Simulation summary

## Re at the Σ5 (001) twist grain boundary in bcc Mo, one solute atom per 0.99 nm²
r2SCAN meta-GGA results
remark: this method missed its lab check
solute segregation energy to the lowest-energy site from a substitutional site in bulk Mo (negative if bound): -0.41 eV

## S at the coincidence interface of Mo(110) with Ru(0001), substituting on the most compressed Mo site, one solute atom per 1.05 nm², matched at 15:16 surface cells, rotated by 24.7°, Ru strained by 3% and 0.9%
r2SCAN meta-GGA results
remark: not checked against measurements; an idealized interface, with no sites tried inside the Ru
segregation energy relative to a substitutional site in bulk Mo (negative = favorable segregation): -0.90 eV

## Re segregated to the coincidence interface between Mo(110) and TiN(001), one solute atom per 0.84 nm², matched at 12:10 surface cells, rotated by 26.2°, TiN strained by -1.9% and -4.1%
RPBE results
remark: not checked against measurements; an idealized interface, with no sites tried inside the TiN
solute segregation energy to the lowest-energy site from a substitutional site in bulk Mo (negative if bound): -0.25 eV

## Mn at the Mo(110)/β-Si₃N₄(0001) coincidence interface, substituting for Mo 1.0 Å from the interface plane, one solute atom per 1.05 nm², matched at 15:2 surface cells, rotated by 19.5°, Si3N4 strained by 3.6% and 1.5%
r2SCAN meta-GGA results
remark: not checked against measurements; an idealized interface, with no sites tried inside the Si3N4
segregation energy relative to a substitutional site in bulk Mo (negative = favorable segregation): -0.44 eV

## aluminum at the coincidence-lattice interface of molybdenum (110) with the oxygen-terminated (0001) face of α-quartz SiO₂, one solute atom per 1.19 nm², matched at 17:6 surface cells, rotated by 4.7°, SiO2 strained by -0.9% and -4.3%
DFT (PBEsol) results
remark: not checked against measurements; an idealized interface, with no sites tried inside the SiO2; the partner has distorted
solute segregation energy to the lowest-energy site from a substitutional site in bulk Mo (negative if bound): -0.67 eV

## In at the coincidence interface of Mo(110) with Al-terminated α-Al2O3(0001), one solute atom per 0.77 nm², matched at 11:4 surface cells, rotated by 7.1°, Al2O3 strained by 2.4% and -3.9%
r2SCAN meta-GGA results
remark: not checked against measurements; an idealized interface, with no sites tried inside the Al2O3; the cell's two interfaces act on each other across the thin layer
solute segregation energy to the lowest-energy site from a substitutional site in bulk Mo (negative if bound): -1.20 eV